Crystal	Case	Method	Remark	Initial-state Ga 1s core-level shift (CLS) from the mean Ga binding energy in the defect-free film [eV]	Ga 1s binding energy shift without final-state effects, relative to the same atom in the absence of the defect [eV]
amorphous In-Ga-Zn oxide (In:Ga:Zn = 5:1:6)	Ga atom (bonded to 4 O; 3.79 Å from the defect) at interstitial H (charge +1; as a hydroxyl; nearest metals In at 2.6 Å, In at 2.6 Å, In at 2.7 Å, In at 2.8 Å and Zn at 3.5 Å)	r²SCAN	not checked against measurements; a learned potential made the glass; includes a lasting rearrangement of the glass; without the cell's charged background, about 0.2 eV higher per unit of positive charge; with the core hole its sign may differ	-0.01	-0.01
low-density amorphous structure of InGaZnO₄ at 5.53 grams per cubic centimetre	Ga atom (bonded to 4 O; 3.61 Å from the defect) at an O vacancy (charge +2; the missing O was bonded to 3 In and 1 Ga; nearest metals Ga at 2.1 Å, In at 2.3 Å, In at 2.6 Å, In at 2.6 Å and Ga at 3.3 Å)	r²SCAN	not checked against measurements; a learned potential made the glass; includes a lasting rearrangement of the glass; without the cell's charged background, about 0.2 eV higher per unit of positive charge; with the core hole its sign may differ	0.37	0.70
amorphous In-Ga oxide (In:Ga = 1:5)	Ga atom (neighbours O at 1.96, 2.02, 2.04, 2.06 and 2.23 Å; H at 1.61 Å; nearest metal Ga at 2.99 Å; 1.61 Å from the defect) at interstitial H (charge -1; as H on metal; nearest metals Ga at 1.6 Å, Ga at 2.6 Å, Ga at 3.1 Å, Ga at 3.2 Å and Ga at 3.3 Å)	r²SCAN	not checked against measurements; a learned potential made the glass; usually not the lowest form at this charge; without the cell's charged background, about 0.2 eV higher per unit of positive charge; with the core hole its sign may differ	-0.31	-0.79
amorphous In-Ga-Zn-O (In:Ga:Zn = 1:3:2)	Ga atom (bonded to 5 O; 3.39 Å from the defect) (the lower in shift of 2 such) at interstitial H (charge +1; as a hydroxyl; nearest metals Ga at 2.5 Å, Zn at 2.7 Å, In at 2.8 Å, Ga at 3.4 Å and Ga at 3.4 Å)	r²SCAN	not checked against measurements; a learned potential made the glass; without the cell's charged background, about 0.2 eV higher per unit of positive charge; with the core hole its sign may differ	0.16	-0.01
amorphous In-Ga-Zn-O (In:Ga:Zn = 3:1:1)	Ga atom (bonded to 4 O and 1 H; to 4 O without the defect; 1.83 Å from the defect) at an O vacancy holding two H (charge 0; as two H on metals; the missing O was bonded to 1 In and 3 Zn; nearest metals Zn at 1.9 Å, Zn at 2.1 Å, In at 2.1 Å, Zn at 2.8 Å and Zn at 3.3 Å)	r²SCAN	not checked against measurements; a learned potential made the glass; with the core hole its sign may differ	0.01	-0.12
non-crystalline Ga₂O₃	Ga atom (bonded to 4 O; 3.74 Å from the defect) at an O vacancy (charge 0; the missing O was bonded to 3 Ga; nearest metals Ga at 1.5 Å, Ga at 1.6 Å, Ga at 2.2 Å, Ga at 3.4 Å and Ga at 3.5 Å)	r²SCAN	not checked against measurements; a learned potential made the glass; with the core hole its sign may differ	-0.14	-0.21
amorphous Ga-Zn oxide (Ga:Zn = 2:1)	Ga atom (bonded to 4 O; 3.68 Å from the defect) at interstitial H (charge -1; as a hydroxyl; nearest metals Zn at 2.6 Å, Zn at 2.6 Å, Zn at 2.6 Å, Zn at 2.7 Å and Zn at 2.7 Å)	r²SCAN	not checked against measurements; a learned potential made the glass; metals trap two of the electrons, and in HSE06 such forms are almost never as stable as charge +1; includes a lasting rearrangement of the glass; without the cell's charged background, about 0.2 eV higher per unit of positive charge; with the core hole its sign may differ	-0.25	0.00
amorphous In-Ga-Zn oxide (In:Ga:Zn = 4:1:1)	Ga atom (bonded to 5 O; 3.33 Å from the defect) at interstitial H (charge -1; as H on metal; nearest metals Zn at 1.8 Å, In at 1.8 Å, In at 2.8 Å, Ga at 2.9 Å and In at 3.0 Å)	r²SCAN	not checked against measurements; a learned potential made the glass; usually not the lowest form at this charge; without the cell's charged background, about 0.2 eV higher per unit of positive charge; with the core hole its sign may differ	-0.23	-0.11
amorphous ternary oxide containing indium and gallium in a mole ratio of 1 to 1	Ga atom (bonded to 4 O; 3.76 Å from the defect) at interstitial H (charge +1; as a hydroxyl; nearest metals Ga at 2.4 Å, In at 2.7 Å, In at 2.8 Å, Ga at 3.1 Å and Ga at 3.3 Å)	r²SCAN	not checked against measurements; a learned potential made the glass; without the cell's charged background, about 0.2 eV higher per unit of positive charge; with the core hole its sign may differ	0.13	0.14
amorphous In-Ga-Zn-O (In:Ga:Zn = 1:2:1)	Ga atom (bonded to 5 O; 3.40 Å from the defect) at an O vacancy (charge +2; the missing O was bonded to 1 In and 2 Ga; nearest metals In at 1.8 Å, Ga at 2.1 Å, Ga at 2.9 Å, Zn at 3.2 Å and Ga at 3.3 Å)	r²SCAN	not checked against measurements; a learned potential made the glass; without the cell's charged background, about 0.2 eV higher per unit of positive charge; with the core hole its sign may differ	0.03	-0.07
amorphous ternary oxide containing indium and gallium in a mole ratio of 3 to 1	Ga atom (bonded to 4 O; 3.03 Å from the defect) at an O vacancy (charge +2; the missing O was bonded to 3 In and 1 Ga; nearest metals In at 2.4 Å, In at 2.4 Å, In at 2.7 Å, Ga at 3.0 Å and Ga at 3.5 Å)	r²SCAN	not checked against measurements; a learned potential made the glass; includes a lasting rearrangement of the glass; without the cell's charged background, about 0.2 eV higher per unit of positive charge; with the core hole its sign may differ	0.12	0.07
amorphous In-Ga-Zn oxide (In:Ga:Zn = 2:2:1)	Ga atom (bonded to 4 O; 2.59 Å from the defect) at interstitial H (charge -1; as H on metal; nearest metals In at 2.0 Å, Ga at 2.1 Å, In at 2.2 Å, Ga at 2.6 Å and Ga at 3.0 Å)	r²SCAN	not checked against measurements; a learned potential made the glass; usually not the lowest form at this charge; without the cell's charged background, about 0.2 eV higher per unit of positive charge; with the core hole its sign may differ	0.10	-0.03
amorphous In-Ga-Zn-O (In:Ga:Zn = 1:3:6)	Ga atom (bonded to 4 O; 3.65 Å from the defect) at interstitial H (charge -1; as a hydroxyl; nearest metals Ga at 2.4 Å, Zn at 2.6 Å, In at 2.7 Å, In at 2.7 Å and Zn at 3.0 Å)	r²SCAN	not checked against measurements; a learned potential made the glass; metals trap two of the electrons, and in HSE06 such forms are almost never as stable as charge +1; without the cell's charged background, about 0.2 eV higher per unit of positive charge; with the core hole its sign may differ	-0.06	0.03
amorphous Ga-Zn oxide (Ga:Zn = 5:1)	Ga atom (bonded to 5 O; 2.80 Å from the defect) at interstitial H (charge -1; as a hydroxyl; nearest metals Ga at 2.4 Å, Ga at 2.6 Å, Ga at 2.6 Å, Ga at 2.8 Å and Zn at 2.8 Å)	r²SCAN	not checked against measurements; a learned potential made the glass; it may ionize in a larger cell; metals trap two of the electrons, and in HSE06 such forms are almost never as stable as charge +1; includes a lasting rearrangement of the glass; without the cell's charged background, about 0.2 eV higher per unit of positive charge; with the core hole its sign may differ	-0.31	-0.38
amorphous Ga-Zn oxide (Ga:Zn = 1:1)	Ga atom (bonded to 4 O; 3.76 Å from the defect) at an O vacancy holding one H (charge +1; as H on metal; the missing O was bonded to 2 Ga and 1 Zn; nearest metals Zn at 1.9 Å, Ga at 2.1 Å, Ga at 2.2 Å, Ga at 3.2 Å and Zn at 3.2 Å)	r²SCAN	not checked against measurements; a learned potential made the glass; without the cell's charged background, about 0.2 eV higher per unit of positive charge; with the core hole its sign may differ	0.18	-0.17
amorphous In-Ga-Zn oxide (In:Ga:Zn = 2:1:2)	Ga atom (bonded to 5 O; 2.32 Å from the defect) at interstitial H (charge -1; as a hydroxyl; nearest metals Ga at 2.3 Å, In at 2.4 Å, Zn at 2.7 Å, In at 2.7 Å and Zn at 2.8 Å)	r²SCAN	not checked against measurements; a learned potential made the glass; it may ionize in a larger cell; metals trap two of the electrons, and in HSE06 such forms are almost never as stable as charge +1; without the cell's charged background, about 0.2 eV higher per unit of positive charge; with the core hole its sign may differ	0.33	0.47
amorphous In-Ga-Zn oxide (In:Ga:Zn = 3:2:1)	Ga atom (bonded to 6 O; 3.62 Å from the defect) at interstitial H (charge -1; as H on metal; nearest metals In at 1.9 Å, In at 2.0 Å, Ga at 2.8 Å, Ga at 3.0 Å and In at 3.5 Å)	r²SCAN	not checked against measurements; a learned potential made the glass; the structure isn't a minimum in HSE06; usually not the lowest form at this charge; without the cell's charged background, about 0.2 eV higher per unit of positive charge; with the core hole its sign may differ	-0.11	0.16
amorphous In-Ga oxide (In:Ga = 2:1)	Ga atom (bonded to 4 O; 3.43 Å from the defect) at an O vacancy (charge +2; the missing O was bonded to 2 In and 2 Ga; nearest metals Ga at 2.2 Å, In at 2.6 Å, In at 2.7 Å, Ga at 2.7 Å and Ga at 3.4 Å)	r²SCAN	not checked against measurements; a learned potential made the glass; without the cell's charged background, about 0.2 eV higher per unit of positive charge; with the core hole its sign may differ	-0.05	0.12
amorphous In-Ga-Zn oxide (In:Ga:Zn = 2:3:1)	Ga atom (neighbours O at 1.80, 1.83 and 1.86 Å; H at 1.65 Å; nearest metal Ga at 2.89 Å; 1.61 Å from the defect) at an O vacancy holding one H (charge -1; as H on metal; the missing O was bonded to 1 In and 2 Ga; nearest metals Ga at 1.6 Å, Ga at 2.2 Å, In at 2.5 Å, Ga at 2.7 Å and Ga at 3.5 Å)	r²SCAN	not checked against measurements; a learned potential made the glass; it may ionize in a larger cell; metals trap two of the electrons, and in HSE06 such forms are almost never as stable as charge +1; without the cell's charged background, about 0.2 eV higher per unit of positive charge; with the core hole its sign may differ	0.20	0.22
amorphous In-Ga-Zn-O (In:Ga:Zn = 2:1:1)	Ga atom (bonded to 4 O; 2.76 Å from the defect) at an O vacancy (charge 0; the missing O was bonded to 2 Ga and 1 Zn; nearest metals Ga at 1.4 Å, Ga at 1.5 Å, Zn at 2.1 Å, Ga at 2.8 Å and Ga at 3.7 Å)	r²SCAN	not checked against measurements; a learned potential made the glass; with the core hole its sign may differ	0.17	0.14